crystal	space group	theory	volume [Å³/atom]
NaCa5Cr4Si5O20(AsO4)	I-4c2	r²SCAN+U	10.9